| Formula | Space group | System | Method | κ_lat (a axis) [W m⁻¹ K⁻¹] | Lattice contribution to the b-axis thermal conductivity [W m⁻¹ K⁻¹] | Lattice thermal conductivity κ_l in the c direction [W m⁻¹ K⁻¹] |
|---|---|---|---|---|---|---|
| LiPdAlF6 | P-31c | at 300 K | r²SCAN | 6.4 | 6.4 | 6.3 |